crystal, space group, case, theory, remark, "shortest K–Te bond length, q = 0 [Å]", magnitude of the K displacement from its lattice site for defect charge 0 [Å]
Mg3CdTe4, P-43m, "K_Mg, atomically ordered alloy", r2SCAN+rVV10, this charge state isn't settled, 3.18, 0.50